First-principles data

Zn in P63/mmc, coherent twin boundary on (10-12) by r2SCAN (remark: rough) -> normal displacement across the fault (positive for expansion) -0.07 Å
adsorbate-free Si(100) with buckled Si-Si dimers in a p(2×2) arrangement, C atom (bonded to H, N and 2 C; one of 2 alike) of intact adsorbed SiH3(NiPr2), coverage 0.85 × 10¹⁴ cm⁻² by r2SCAN+rVV10 (remark: at best metastable, as a reacted form is lower) -> d_C-H 1.10 Å, d_C-N 1.48 Å, shortest C–C bond length 1.52 Å, d_max(C–C) 1.53 Å, height along the surface normal, measured from the adsorbate-free slab's topmost heavy atom 3.2 Å
gas-phase dissociative ionization e⁻ + SeH(OiPr) → SeH + OiPr⁺ (rearranged) + 2 e⁻ by ωB97M-V//ωB97X-D3(BJ) (remark: not checked against measurements) -> thermodynamic energy threshold E_thr at 0 K 7.71 eV
amorphous In-Ga-Zn oxide (In:Ga:Zn = 5:1:6), In atom (bonded to 5 O at 2.06 to 2.22 Å), defect-free, quenched sample 1 by HSE06 on r2SCAN geometries (remark: such values missed their lab check, which had only other elements; a learned potential made the glass) -> ¹¹⁵In nuclear quadrupole coupling constant (C_Q) -250 MHz
Ga dangling bond (two As and one O neighbours) near the interface of Al₂O₃ on Ga-terminated GaAs(001), 0.7 Å inside GaAs from interface 1, the cation-terminated top GaAs (001) surface capped by Al₂O₃ by HSE06 (remark: one site in one model; this method missed its lab check) -> isotropic Ga-69 hyperfine coupling constant of the atom with the largest spin density, charge state 0 2565.1 MHz
In-doped rutile TiO₂ with 4 In replacing Ti and 2 O vacancies per 8 formula units, lowest arrangement found, stress-free, space group Imma by DD-PBE0 on r2SCAN+rVV10 geometries (remark: not checked against measurements; the rutile cell is probably only metastable) -> calculated bandgap 4.8 eV
gaseous Hf(OC6H5)(CH3)2Cp by ωB97X-D3(BJ) -> electric dipole moment 1.81 D
B19 MoPt by r2SCAN (remark: not checked against measurements) -> specific Sharvin conductance, (001) plane 0.453 ×10¹⁵ S/m², specific Sharvin conductance, (100) plane 0.749 ×10¹⁵ S/m², specific Sharvin conductance, (010) plane 0.841 ×10¹⁵ S/m², specific Sharvin conductance, (110) plane 0.896 ×10¹⁵ S/m², specific Sharvin conductance, (101) plane 0.667 ×10¹⁵ S/m², specific Sharvin conductance, (011) plane 0.804 ×10¹⁵ S/m²
clean anatase TiO₂(101) surface, ordered monolayer of the phosphonic acid C11H25O4P (R-PO(OH)2 → RPO3H* + H*, R = 11-hydroxyundecyl, H* on a surface anion), surface density 5.17 molecules per nm², 2 in each cell by rev-vdW-DF2 (remark: this kind of calculation missed its lab check; protons moved, so the layer isn't quite the equation's product) -> monolayer height, measured from the uncoated surface's highest atom to the molecules' highest atom with H omitted 16.6 Å
gas-phase reaction GeCl3(OSiH3) → GeCl2(OSiH3) + Cl by ωB97M(2)//PBE0-D3(BJ) -> bond dissociation enthalpy at 298 K 383.7 kJ/mol
gaseous AuMe2, name: dimethylgold by r2SCAN-D4//ωB97X-D3(BJ) (remark: not checked against measurements) -> vertical ionization potential 8.30 eV, first adiabatic ionization energy 7.44 eV, vertical electron affinity 1.45 eV, adiabatic electron affinity Eea 2.44 eV, VDE of the anion 3.08 eV
transition state of the gas-phase reaction Hf(MeCp)2(CH3)2 + B(OH)(OSiH3)2 → Hf(OB(OSiH3)2)(MeCp)2(CH3) + CH4, singlet path; second reactant: a molecular model of boron's hydroxyl; surface modeled: silica by ωB97X-D3(BJ) -> imaginary frequency magnitude 543 cm^-1, length of the additional Hf-H bond between the two reactants 2.19 Å, Mayer bond order (MBO) of the additional Hf–H bond linking the reactants 0.14, sum of Hirshfeld atomic charges Σq over the fragment from reactant 1 0.11 e
β-Si₃N₄(0001) with 6.0 NH₂/nm² and 6.0 NH/nm², band of the antisymmetric N-C stretch of CH3 bonded to N (mixed with the skeletal bend at Si bonded to two C and two N; one mode per cell) at the reacting site after the step N-H* + SiMe2(NMe2)2 → N-SiMe2(NMe2)* + HNMe2, in-plane cell area of 1.5 nm² by PBEsol (remark: such values missed their lab check in r2SCAN+rVV10; the product may have lower forms) -> harmonic frequency 1190 cm^-1
the aqueous cleavage of the Si-O bond of Si(OH)F2-OSiH3 (a cluster model of SiO2) by water (helped by NH4⁺), 3 further explicit waters, etchant at 1 mol/L, associative path by PBE0-D3(BJ)/SMD//B3LYP-D4 (remark: this method missed its lab check; in ωB97M-V/SMD it lies below a neighboring minimum, so is no barrier from that side) -> ΔG‡(TS2, H transfer) measured from the separated reactants at 25 °C 34.8 kJ/mol, ΔG‡ for H transfer via TS3 measured from the separated reactants at 25 °C 45.0 kJ/mol, ΔG(TS4) vs. separated reactants (Si–O cleavage, 25 °C) 50.7 kJ/mol
amorphous In-Ga-Zn oxide (In:Ga:Zn = 1:1:2), In atom (with a share of the trapped electrons; neighbours O at 2.14, 2.14, 2.39 and 2.46 Å; nearest metal Zn at 2.60 Å; 1.85 Å from the defect) at an O vacancy holding one H (charge -1; as H on metal; the missing O was bonded to 2 In and 2 Zn; nearest metals Zn at 1.6 Å, In at 1.9 Å, Zn at 2.3 Å, In at 2.8 Å and Zn at 3.5 Å) by HSE06 on r2SCAN geometries (remark: such values missed their lab check, which had only other elements; a learned potential made the glass; metals trap two of the electrons, and in HSE06 such forms are almost never as stable as charge +1) -> ¹¹⁵In nuclear quadrupole coupling constant (C_Q) -382 MHz, electric field gradient asymmetry parameter 0.88
HCN* dissociation to CN* + H* at the (111) surface of iridium by rev-vdW-DF2 (remark: this method missed its lab check) -> forward barrier Ea,fwd, referenced to the adsorbed reactant 1.06 eV, transition-state energy relative to the gas-phase reactant -0.36 eV